## D019 Fe3Ge (P63/mmc)
DFT-r2SCAN results
current polarization (j_↑ − j_↓)/(j_↑ + j_↓): 67 %
minimum plasma energy ħω_p over all directions: 4.54 eV
plasma frequency maximized over polarization directions: 5.50 eV
resistivity–mean free path product: 11.2 10⁻¹⁶ Ω m²
(ρλ)_min (best transport axis): 8.9 10⁻¹⁶ Ω m²
resistivity–mean free path product along the least favorable axis: 12.9 10⁻¹⁶ Ω m²

## Ti2Mn3PtC (P4/mmm)
DFT-r2SCAN results
current polarization (j_↑ − j_↓)/(j_↑ + j_↓): -2 %
minimum plasma energy ħω_p over all directions: 3.00 eV
plasma frequency maximized over polarization directions: 4.58 eV
resistivity–mean free path product: 10.9 10⁻¹⁶ Ω m²
(ρλ)_min (best transport axis): 8.9 10⁻¹⁶ Ω m²
resistivity–mean free path product along the least favorable axis: 19.2 10⁻¹⁶ Ω m²

## γ′-trinickel aluminide (Pm-3m)
DFT-r2SCAN results
current polarization (j_↑ − j_↓)/(j_↑ + j_↓): 4 %
minimum plasma energy ħω_p over all directions: 4.49 eV
plasma frequency maximized over polarization directions: 4.49 eV
resistivity–mean free path product: 11.6 10⁻¹⁶ Ω m²
(ρλ)_min (best transport axis): 11.6 10⁻¹⁶ Ω m²
resistivity–mean free path product along the least favorable axis: 11.6 10⁻¹⁶ Ω m²

## Mn5C2 (C2/c)
DFT-r2SCAN results
current polarization (j_↑ − j_↓)/(j_↑ + j_↓): -14 %
minimum plasma energy ħω_p over all directions: 1.69 eV
plasma frequency maximized over polarization directions: 2.33 eV
resistivity–mean free path product: 26.3 10⁻¹⁶ Ω m²
(ρλ)_min (best transport axis): 21.7 10⁻¹⁶ Ω m²
resistivity–mean free path product along the least favorable axis: 36.4 10⁻¹⁶ Ω m²

## tetragonal LiMnS2 (P4/mmm)
DFT-r2SCAN results
current polarization (j_↑ − j_↓)/(j_↑ + j_↓): 100 %
minimum plasma energy ħω_p over all directions: 4.06 eV
plasma frequency maximized over polarization directions: 4.07 eV
resistivity–mean free path product: 18.7 10⁻¹⁶ Ω m²
(ρλ)_min (best transport axis): 18.0 10⁻¹⁶ Ω m²
resistivity–mean free path product along the least favorable axis: 20.3 10⁻¹⁶ Ω m²

## cubic Fe3Pd (Fm-3m)
DFT-r2SCAN results
current polarization (j_↑ − j_↓)/(j_↑ + j_↓): 77 %
minimum plasma energy ħω_p over all directions: 6.19 eV
plasma frequency maximized over polarization directions: 6.19 eV
resistivity–mean free path product: 9.9 10⁻¹⁶ Ω m²
(ρλ)_min (best transport axis): 9.9 10⁻¹⁶ Ω m²
resistivity–mean free path product along the least favorable axis: 9.9 10⁻¹⁶ Ω m²